Relaxed structures from a DFT study of Zr on Al's site near the interface of amorphous ZrO2 on amorphous Al2O3

They can include metastable forms and reference structures, such as a clean host or a free molecule. Learned potentials proposed many of the starting structures, and made any amorphous part.

A periodic cell (Al51O158Zr41, net moment 1 μB), relaxed in r2SCAN:
250
Lattice="11 0 0 0 11 0 0 0 23.5601" pbc="T T T"
Al 7.731 5.666 0.028
Al 3.254 7.118 0.017
O 0.695 4.486 0.105
Zr 0.007 6.535 0.128
Zr 4.589 2.303 0.43
Zr 1.085 9.438 0.381
O 9.614 3.061 0.5
O 3.707 5.385 0.478
O 2.291 0.124 0.576
O 7.1 7.209 0.605
Zr 8.093 1.802 0.828
Zr 4.456 9.983 0.97
O 10.095 8.266 1.055
Zr 8.05 8.901 1.055
O 1.672 7.497 1.197
O 4.36 7.769 1.34
O 8.57 10.942 1.431
O 7.44 4.918 1.638
O 0.851 1.912 1.666
O 6.289 9.807 1.719
Zr 5.319 5.812 1.874
O 4.31 1.122 1.991
O 4.992 3.709 2.007
Zr 10.977 3.776 2.143
O 10.24 5.834 2.098
O 0.842 9.676 2.425
O 6.932 1.626 2.591
O 3.389 9.886 2.673
Zr 2.127 0.595 2.781
O 1.597 4.25 3.062
Zr 10.634 7.941 3.071
O 8.473 8.896 3.125
Zr 2.916 7.948 3.178
O 3.872 6.16 3.305
Zr 7.341 10.758 3.4
Zr 8.24 5.255 3.47
O 6.591 6.591 3.462
Zr 5.16 2.444 3.611
O 9.481 3.513 3.572
O 1.261 6.927 3.868
O 3.29 1.66 4.129
O 9.001 0.577 4.306
O 6.963 3.85 4.343
O 9.387 6.867 4.406
O 1.028 0.652 4.492
O 6.136 9.522 4.525
Zr 2.581 5.029 4.569
O 4.396 4.032 4.655
Zr 7.48 7.9 4.917
O 10.98 8.854 4.968
O 6.462 1.412 5.128
Zr 8.386 2.411 5.064
O 3.402 8.391 5.059
Zr 10.453 10.718 5.553
O 1.883 3.381 5.658
O 7.562 5.89 5.779
O 8.624 9.39 5.796
Zr 2.377 1.34 6.029
Zr 5.725 4.88 6.024
O 4.187 0.255 6.073
Zr 10.876 7.077 6.13
O 1.603 5.912 6.236
Zr 4.722 9.293 6.212
O 10.164 1.856 6.268
O 10.21 5.079 6.32
O 4.181 6.042 6.533
O 6.503 8.217 6.708
O 1.318 10.762 6.792
O 8.028 3.229 6.88
O 4.902 3.225 7.089
Zr 5.713 1.306 7.223
Zr 0.789 4.067 7.229
O 7.778 0.711 7.504
O 1.07 8.031 7.537
Zr 8.534 5.132 7.606
Zr 7.804 9.624 7.628
O 9.925 10.475 7.632
O 9.44 7.179 7.748
O 1.564 2.259 7.882
Zr 2.836 6.881 7.865
O 5.807 10.315 7.913
O 6.481 5.132 7.998
O 3.754 8.699 8.052
Zr 9.479 1.653 8.152
O 3.814 0.918 8.464
Zr 0.71 9.823 8.467
O 10.12 3.663 8.555
O 1.592 5.3 8.631
O 6.172 2.224 9.045
Zr 5.161 3.999 9.053
O 4.22 5.897 9.502
O 8.442 9.166 9.523
O 10.923 0.813 9.58
Zr 4.386 10.258 9.632
Zr 2.3 1.641 9.72
O 8.67 5.482 9.661
O 2.129 10.366 9.78
O 3.323 3.457 9.855
Zr 9.508 7.351 9.965
O 0.089 8.619 10.105
O 8.738 2.212 10.195
O 2.373 7.274 10.251
O 5.844 8.54 10.268
O 6.201 0.016 10.46
Zr 2.3 5.124 10.565
Zr 9.792 4.051 10.737
O 0.894 3.624 10.794
Zr 6.821 1.857 10.925
O 3.878 0.9 10.972
O 5.962 3.847 10.972
Zr 4.515 7.238 11.048
Zr 7.333 9.525 11.236
O 10.678 5.954 11.258
O 3.655 9.093 11.394
Zr 10.276 0.817 11.515
Zr 1.602 8.858 11.533
O 8.527 7.779 11.667
O 1.545 1.239 11.774
O 8.236 0.421 11.993
O 3.36 5.904 12.237
O 6.245 6.459 12.209
O 8.365 4.356 12.271
Al 6.616 4.726 12.312
O 10.985 10.122 12.348
O 10.355 2.62 12.376
Al 3.178 0.637 12.566
Zr 1.401 2.995 12.82
O 6.479 2.083 12.951
Al 10.845 6.263 12.998
O 1.202 7.435 13.001
Al 7.588 7.282 13.163
O 7.046 9.05 13.22
O 2.195 10.279 13.446
O 4.682 10.979 13.385
O 0.882 4.862 13.609
Al 8.057 1.289 13.702
O 3.248 2.062 13.739
O 9.171 6.269 13.792
Al 2.816 6.574 13.802
O 9.746 0.626 14.064
O 6.633 4.551 14.099
O 3.757 8.089 14.056
Al 0.389 10.682 14.075
Al 5.361 1.431 14.187
Al 8.434 4.525 14.249
Al 3.748 9.852 14.386
O 8.634 2.785 14.54
O 4.354 5.748 14.713
O 6.893 0.479 14.808
O 0.934 1.498 14.772
O 6.798 7.241 14.923
Al 6.836 9.718 14.855
Al 10.219 2.149 15.124
Al 4.973 7.402 15.203
Al 5.34 4.455 15.289
O 1.987 6.312 15.361
Al 1.212 4.717 15.493
O 10.951 9.692 15.469
O 5.139 2.65 15.597
O 10.597 3.957 15.592
O 5.234 9.353 15.573
O 3.42 0.057 15.714
Al 2.546 1.676 15.674
O 8.248 9.21 15.814
O 2.4 3.523 15.991
O 8.349 5.255 16.081
Al 8.159 7.379 16.134
O 9.926 7.136 16.491
Al 9.341 10.474 16.539
O 9.782 1.271 16.599
Al 10.074 5.306 16.746
Al 0.057 8.486 16.755
O 4.229 7.307 16.866
O 5.751 4.871 17.034
Al 2.501 6.495 17.066
Al 4.381 10.365 17.118
O 0.817 5.428 17.289
Al 5.521 2.346 17.36
O 7.253 2.881 17.505
Al 7.468 4.695 17.515
O 1.57 7.96 17.503
O 2.611 1.674 17.555
O 5.406 0.679 17.748
O 7.25 7.223 17.673
O 8.012 0.05 17.768
Al 8.549 1.712 17.755
Al 2.557 3.452 17.85
O 10.29 9.7 17.845
Al 5.524 7.663 18.03
O 3.173 5.222 18.144
O 5.411 9.352 18.231
O 2.899 10.164 18.188
O 9.699 4.503 18.264
O 4.427 3.187 18.571
Al 4.882 4.987 18.663
Al 6.722 10.42 18.803
Al 2.11 8.818 18.934
O 1.201 3.527 19.042
Al 2.663 0.646 19.15
Al 0.236 4.995 19.17
O 7.587 5.171 19.219
O 9.084 2.155 19.339
O 5.259 6.596 19.361
Al 7.932 7.1 19.439
Al 10.659 10.453 19.4
O 0.84 0.736 19.497
O 7.529 8.991 19.645
O 9.64 7.065 19.673
Al 8.823 3.942 19.816
O 0.678 9.115 19.92
O 1.089 6.305 20.043
O 3.037 7.969 20.121
O 6.662 0.51 20.296
O 2.745 2.012 20.309
Al 0.982 2.321 20.335
Al 3.954 3.232 20.534
O 5.329 4.464 20.462
Al 10.976 7.622 20.575
O 3.724 10.658 20.619
O 9.457 10.889 20.581
Al 8.228 1.348 20.731
O 10.325 4.263 20.747
Al 2.661 6.331 20.93
O 7.855 3.137 21.113
O 7.19 7.061 21.139
Al 5.69 6.124 21.19
O 2.915 4.526 21.259
Al 3.914 8.941 21.349
Al 5.194 0.35 21.411
Al 7.178 8.808 21.355
O 5.02 2.275 21.585
O 5.591 9.424 21.754
Al 6.347 3.505 21.856
O 4.266 6.963 21.9
O 0.427 2.359 22.048
O 0.032 8.064 22.299
Al 9.477 10.66 22.326
O 8.399 1.032 22.502
Al 10.326 3.824 22.538
O 6.364 5.122 22.605
O 1.898 6.333 22.574
O 8.355 9.316 22.579
O 9.368 5.47 22.942
Al 2.444 4.539 23.047
O 3.046 8.934 22.991
O 0.009 10.951 23.104
O 5.01 0.414 23.198
O 2.71 2.763 23.38
Al 1.232 1.501 23.486
O 6.542 2.731 23.505

A periodic cell (Al51O158Zr41, net moment 1 μB), relaxed in r2SCAN:
250
Lattice="11 0 0 0 11 0 0 0 23.5601" pbc="T T T"
Al 3.251 7.132 0.125
O 0.685 4.504 0.153
Zr 0.007 6.556 0.165
Zr 4.627 2.237 0.429
Zr 1.092 9.465 0.377
O 9.589 3.089 0.522
O 7.041 7.244 0.508
O 2.302 0.142 0.577
O 3.706 5.416 0.591
Zr 8.117 1.774 0.805
O 10.072 8.284 1.061
Zr 8.014 8.898 1.07
Zr 4.459 9.974 1.072
O 1.625 7.564 1.282
O 8.572 10.918 1.408
O 4.354 7.772 1.46
O 7.435 5.002 1.595
O 0.835 1.939 1.668
O 6.289 9.801 1.779
Zr 5.358 5.786 1.881
O 4.312 1.066 2.004
O 4.998 3.664 2
O 10.212 5.862 2.131
Zr 10.989 3.799 2.162
O 0.741 9.847 2.38
O 6.94 1.613 2.57
Zr 2.078 0.604 2.771
O 3.326 9.87 2.774
O 1.612 4.308 3.08
Zr 10.685 8.064 3.05
O 8.485 8.956 3.125
Zr 3.045 7.935 3.342
Zr 8.305 5.381 3.388
O 3.981 6.136 3.42
O 6.663 6.739 3.378
Zr 7.431 10.791 3.44
Zr 5.182 2.385 3.591
O 9.486 3.626 3.583
O 1.317 7.086 3.895
O 9.069 0.777 4.156
O 3.323 1.564 4.153
O 6.939 3.962 4.201
O 0.97 0.839 4.445
O 9.405 6.999 4.398
O 6.034 9.602 4.465
Zr 2.637 5.008 4.614
O 4.388 3.894 4.706
Zr 7.46 7.985 4.888
O 10.92 9.012 4.929
Zr 8.355 2.525 5.022
O 6.485 1.474 5.152
O 3.482 8.357 5.312
Zr 10.428 10.896 5.487
O 8.477 9.737 5.64
O 1.787 3.477 5.713
O 7.523 6.027 5.712
Zr 5.833 4.773 5.942
Zr 2.35 1.496 5.99
Zr 10.837 7.256 6.115
O 10.007 2.013 6.224
O 1.565 5.992 6.154
Zr 4.833 9.591 6.185
O 10.171 5.273 6.341
O 4.139 5.901 6.406
O 4.154 0.553 6.458
O 7.587 3.505 6.716
O 6.525 8.409 6.692
O 1.328 10.93 6.723
O 4.85 3.369 7.223
Zr 0.727 4.261 7.294
O 1.135 8.22 7.392
Zr 5.889 1.606 7.493
Zr 2.914 7.063 7.47
O 10.011 10.512 7.545
O 7.871 0.872 7.641
Zr 8.465 5.295 7.556
O 9.375 7.535 7.621
Zr 7.915 9.746 7.598
O 5.905 10.502 7.922
O 1.524 2.404 7.967
O 6.385 5.467 7.974
O 3.78 8.866 7.968
Zr 9.662 1.647 8.254
O 9.959 3.789 8.368
Zr 0.852 9.978 8.454
O 1.402 5.741 8.6
Zr 5.076 4.399 9.002
O 4.277 1.352 9.12
O 6.325 2.745 9.247
O 3.909 6.334 9.403
O 8.667 5.82 9.509
Zr 4.386 10.284 9.462
O 2.353 10.825 9.507
O 0.062 0.732 9.561
O 8.621 9.488 9.558
O 3.167 3.829 9.738
Zr 2.181 1.911 9.862
O 8.92 2.086 10.035
Zr 9.589 7.556 9.986
O 5.864 8.69 10.026
O 0.534 8.629 10.118
O 0.727 3.718 10.516
Zr 2.078 5.378 10.485
Zr 9.435 4.085 10.594
O 5.835 0.091 10.795
Zr 5.495 2.049 11.013
Zr 4.646 7.472 10.973
O 5.433 4.261 11.111
O 3.569 9.251 11.142
Zr 7.337 9.751 11.17
O 10.617 6.282 11.258
Zr 10.181 0.806 11.452
O 3.577 1.84 11.566
O 8.368 7.923 11.552
O 2.791 6.986 11.693
O 1.18 1.502 11.881
Zr 1.585 8.875 11.93
O 8.265 0.322 12.012
O 8.175 4.706 12.137
O 9.8 2.646 12.197
O 6.074 6.669 12.197
Al 6.457 4.928 12.336
O 10.924 10.025 12.363
Zr 0.6 3.515 12.574
O 1.913 5.047 12.595
O 6.456 2.156 12.845
Al 2.663 1.3 13.015
Al 10.405 6.553 13.052
Al 7.385 7.523 13.118
O 6.778 9.214 13.098
O 0.908 7.49 13.345
O 2.069 10.481 13.439
Al 8.151 1.396 13.508
O 10.339 4.897 13.649
Al 2.528 6.455 13.677
O 4.176 0.66 13.859
O 9.89 0.784 13.875
O 2.108 2.843 13.861
O 8.866 6.976 13.924
O 3.412 8.184 14.049
Al 8.545 4.504 14.073
O 6.686 4.681 14.068
Al 0.277 10.655 14.153
Al 5.612 1.551 14.314
O 4.311 5.805 14.389
O 8.667 2.792 14.54
Al 3.541 10.015 14.473
O 6.998 0.482 14.662
Al 6.761 9.706 14.829
O 6.575 7.391 14.869
Al 4.764 7.492 15.057
Al 10.233 2.042 15.232
Al 5.377 4.633 15.222
O 0.837 1.078 15.281
Al 1.704 3.91 15.259
O 1.987 5.68 15.31
O 5.08 9.488 15.414
O 10.753 9.584 15.438
O 5.228 2.838 15.472
O 10.998 3.631 15.716
Al 8.267 7.245 15.81
O 8.158 9.158 15.767
O 8.506 5.169 15.885
O 2.981 10.675 16.02
Al 2.178 1.199 16.394
O 2.639 3.021 16.385
O 10.014 7.03 16.397
O 9.553 1.118 16.543
Al 10.287 5.159 16.608
Al 9.248 10.329 16.57
Al 0.048 8.408 16.721
O 4.235 7.217 16.751
O 5.791 4.876 16.999
Al 2.33 6.228 17.042
Al 4.321 10.258 17.183
Al 5.461 2.412 17.251
O 5.213 0.736 17.366
Al 7.618 4.703 17.413
O 1.632 7.888 17.366
O 7.206 2.852 17.472
O 7.381 7.038 17.53
O 0.76 5.46 17.566
Al 8.389 1.592 17.733
Al 5.626 7.513 17.84
O 7.924 10.906 17.804
O 10.299 9.644 17.85
O 2.414 1.439 18.094
Al 2.582 3.286 18.145
O 9.578 4.379 18.112
O 5.532 9.249 18.099
O 3.194 5.128 18.189
O 3.001 10.015 18.471
O 4.432 3.101 18.636
Al 4.933 4.931 18.66
Al 2.118 8.612 18.907
Al 6.836 10.136 18.895
O 1.131 3.493 19.196
Al 0.111 5.001 19.22
O 7.538 5.055 19.189
O 9.044 2.01 19.287
O 5.353 6.575 19.302
Al 7.957 6.894 19.384
Al 10.654 10.329 19.446
Al 2.652 0.42 19.564
Al 8.753 3.796 19.727
O 9.687 6.809 19.652
O 7.616 8.756 19.671
O 0.82 0.557 19.873
O 0.651 8.933 19.851
O 1.071 6.18 20.212
O 3.022 7.862 20.19
O 6.635 0.358 20.258
Al 0.961 2.256 20.44
O 2.723 1.968 20.539
O 5.3 4.43 20.482
Al 3.954 3.186 20.64
Al 10.953 7.501 20.601
O 9.379 10.74 20.565
Al 8.192 1.24 20.692
O 10.176 4.19 20.738
O 3.712 10.581 20.841
O 7.768 3.006 21.023
Al 2.651 6.266 21.022
Al 5.688 6.071 21.181
O 7.263 6.887 21.177
O 2.95 4.497 21.391
Al 7.237 8.626 21.397
Al 3.951 8.81 21.415
Al 5.259 0.228 21.477
O 5.046 2.196 21.635
O 5.654 9.313 21.702
Al 6.351 3.452 21.86
O 4.304 6.931 21.956
O 0.408 2.404 22.132
O 0.015 8.043 22.302
Al 9.476 10.604 22.319
O 8.404 0.988 22.475
Al 10.295 3.846 22.547
O 6.325 5.055 22.622
O 8.367 9.256 22.598
O 1.927 6.344 22.685
O 9.376 5.496 22.952
O 3.094 8.907 23.072
O 0.012 10.944 23.075
Al 2.458 4.539 23.153
O 5.111 0.324 23.256
Al 1.244 1.528 23.504
O 6.569 2.706 23.519
O 2.739 2.769 23.472
Al 7.705 5.711 23.504

A periodic cell (Al51O158Zr41, charge +1), relaxed in r2SCAN:
250
Lattice="11 0 0 0 11 0 0 0 23.5601" pbc="T T T"
Al 7.697 5.701 0.01
Al 3.252 7.137 0.038
O 0.662 4.516 0.104
Zr 10.984 6.568 0.115
Zr 4.569 2.291 0.419
Zr 1.072 9.468 0.371
O 9.57 3.099 0.501
O 3.698 5.408 0.504
O 2.267 0.161 0.568
O 7.057 7.236 0.6
Zr 8.079 1.801 0.805
O 10.065 8.303 1.011
Zr 8.02 8.932 1.008
Zr 4.455 10.001 1.01
O 1.618 7.523 1.258
O 4.336 7.781 1.382
O 8.559 10.952 1.442
O 7.401 4.95 1.62
O 0.805 1.937 1.65
O 6.288 9.822 1.736
Zr 5.307 5.832 1.88
O 4.321 1.1 1.984
O 4.969 3.708 2.019
Zr 10.96 3.802 2.119
O 10.19 5.88 2.097
O 0.773 9.738 2.402
O 6.942 1.625 2.605
O 3.328 9.887 2.681
Zr 2.095 0.619 2.751
O 1.603 4.306 2.991
Zr 10.58 8.007 3.024
O 8.493 8.902 3.092
Zr 2.889 7.956 3.209
O 3.865 6.175 3.335
Zr 8.246 5.3 3.418
Zr 7.398 10.764 3.419
O 6.6 6.633 3.46
Zr 5.179 2.441 3.593
O 9.488 3.577 3.572
O 1.195 6.964 3.972
O 3.286 1.682 4.084
O 9.056 0.684 4.25
O 6.962 3.891 4.313
O 9.377 6.907 4.407
O 1.017 0.705 4.459
Zr 2.595 4.987 4.532
O 6.11 9.522 4.484
O 4.392 3.997 4.703
Zr 7.482 7.923 4.903
O 10.94 8.921 4.942
Zr 8.384 2.474 5.035
O 3.381 8.428 5.079
O 6.495 1.45 5.162
Zr 10.45 10.782 5.518
O 1.798 3.37 5.576
O 8.542 9.578 5.69
O 7.535 5.923 5.801
Zr 2.404 1.384 5.967
Zr 0.018 7.083 5.984
O 4.221 0.303 6.063
Zr 5.724 4.859 6.063
O 1.692 5.861 6.242
Zr 4.749 9.341 6.173
O 10.183 1.917 6.292
O 10.245 5.149 6.323
O 4.251 6.092 6.534
O 6.542 8.264 6.695
O 1.359 10.813 6.733
O 8.007 3.301 6.846
O 4.86 3.246 7.173
Zr 0.803 4.08 7.197
Zr 5.753 1.357 7.259
Zr 8.509 5.191 7.532
O 1.113 8.018 7.486
O 7.821 0.764 7.575
Zr 7.842 9.671 7.582
O 9.968 10.476 7.606
O 9.42 7.303 7.651
O 1.689 2.33 7.858
Zr 2.906 6.884 7.866
O 5.853 10.342 7.895
O 6.463 5.112 8.048
O 3.803 8.707 8.049
Zr 9.534 1.675 8.162
Zr 0.809 9.845 8.384
O 3.93 0.95 8.465
O 10.135 3.704 8.552
O 1.61 5.285 8.657
O 6.233 2.275 9.098
Zr 5.137 4.015 9.137
O 0.027 0.882 9.507
O 4.212 5.941 9.471
O 8.424 9.179 9.515
O 8.641 5.592 9.585
Zr 4.487 10.238 9.625
Zr 2.416 1.623 9.659
Zr 9.551 7.471 9.718
O 2.211 10.386 9.707
O 0.085 8.736 10.034
O 3.236 3.518 10.063
O 2.328 7.3 10.223
O 8.881 2.237 10.306
O 5.925 8.557 10.342
O 6.349 0.029 10.461
Zr 2.106 5.227 10.616
Zr 9.754 4.226 10.65
O 4.005 0.847 10.921
Zr 6.902 1.88 10.981
O 6.045 3.873 11.015
Zr 4.532 7.241 11.035
O 10.661 6.078 11.072
O 0.743 3.706 11.156
O 3.682 9.078 11.341
Zr 7.416 9.556 11.287
Zr 10.383 0.933 11.458
Zr 1.594 8.875 11.499
O 1.645 1.265 11.662
O 8.809 7.863 11.77
O 8.341 0.465 12.108
O 3.386 5.905 12.143
O 6.31 6.457 12.189
O 8.501 4.322 12.258
O 10.913 10.256 12.333
Al 6.735 4.734 12.351
Al 3.273 0.516 12.469
Al 10.198 6.974 12.588
O 0.822 7.594 12.804
O 6.422 2.005 12.967
O 10.541 2.232 13.009
Zr 1.533 2.765 13.06
O 7.024 9.045 13.235
Al 7.468 7.291 13.278
O 2.201 10.222 13.308
O 4.658 10.85 13.417
O 3.398 2.007 13.543
O 1.784 4.628 13.67
Al 7.939 1.184 13.808
O 8.991 6.366 13.789
Al 2.911 6.183 13.856
O 3.661 7.938 14.033
O 6.767 4.551 14.111
Al 0.439 10.513 14.057
Al 5.219 1.406 14.182
Al 8.61 4.497 14.357
Al 3.651 9.735 14.382
O 9.506 0.264 14.594
O 8.579 2.689 14.562
O 4.417 5.634 14.729
O 0.952 1.285 14.793
O 6.733 0.425 14.87
Al 6.721 9.664 14.898
Al 10.17 1.981 14.975
O 6.693 7.277 14.984
O 10.49 4.288 15.21
Al 4.87 7.358 15.242
O 0.339 9.324 15.248
Al 5.484 4.41 15.315
O 2.001 6.28 15.403
Al 1.238 4.681 15.463
O 5.151 2.649 15.605
O 5.098 9.29 15.585
O 3.297 10.982 15.741
O 8.155 9.211 15.868
Al 2.292 1.44 16.025
O 2.164 3.296 16.105
O 8.308 5.292 16.1
Al 8.105 7.399 16.18
Al 9.209 10.648 16.391
O 9.866 7.175 16.538
O 9.928 1.527 16.68
Al 10.053 5.372 16.697
Al 0.062 8.485 16.698
O 4.176 7.252 16.905
O 5.766 4.862 17.07
Al 2.443 6.457 17.103
Al 4.33 10.323 17.143
O 0.758 5.362 17.28
Al 5.539 2.33 17.368
O 1.513 7.899 17.548
O 7.251 2.914 17.571
Al 7.497 4.732 17.581
O 10.331 9.874 17.608
O 8.031 0.192 17.72
O 5.39 0.649 17.71
O 7.201 7.182 17.711
O 2.553 1.574 17.761
Al 8.643 1.851 17.779
Al 2.5 3.387 17.93
O 3.121 5.149 18.132
Al 5.478 7.636 18.052
O 9.609 4.492 18.201
O 5.423 9.335 18.219
O 2.886 10.12 18.259
O 4.394 3.141 18.577
Al 4.837 4.948 18.656
Al 6.731 10.464 18.733
Al 2.043 8.782 18.942
O 1.12 3.51 19.079
Al 0.167 4.998 19.163
Al 2.649 0.562 19.327
O 7.558 5.196 19.295
Al 10.589 10.473 19.28
O 9.128 2.193 19.401
O 5.156 6.572 19.375
Al 7.923 7.106 19.442
O 0.818 0.683 19.59
O 9.627 7.009 19.649
O 7.567 9.03 19.591
O 0.547 9.094 19.812
Al 8.78 3.965 19.854
O 1.069 6.29 20.044
O 2.951 8.001 20.189
O 6.641 0.525 20.266
O 2.69 2.021 20.392
Al 0.922 2.295 20.354
O 5.295 4.447 20.465
O 9.412 10.883 20.517
Al 3.914 3.231 20.572
Al 10.943 7.611 20.551
Al 8.208 1.355 20.721
O 3.688 10.672 20.673
O 10.269 4.329 20.755
Al 2.626 6.343 20.955
O 7.819 3.131 21.13
O 7.139 7.111 21.107
Al 5.659 6.133 21.168
O 2.898 4.549 21.293
Al 7.17 8.857 21.294
Al 5.197 0.347 21.416
Al 3.899 8.936 21.382
O 4.992 2.269 21.61
O 5.582 9.449 21.713
Al 6.314 3.517 21.857
O 4.254 6.99 21.919
O 0.37 2.395 22.061
O 0.031 8.081 22.269
Al 9.488 10.654 22.256
O 8.403 1.022 22.488
Al 10.286 3.86 22.533
O 8.343 9.329 22.542
O 6.349 5.142 22.582
O 1.888 6.363 22.611
O 9.34 5.512 22.947
O 3.045 8.949 23.033
Al 2.425 4.561 23.073
O 0.005 10.96 23.061
O 5.015 0.402 23.206
O 2.685 2.785 23.401
Al 1.201 1.53 23.471
O 6.518 2.745 23.516
